Ta3W4 (R3) by WC -> D(E) averaged from about 0.4 eV below to about 0.4 eV above E_F 0.581 states/eV per atom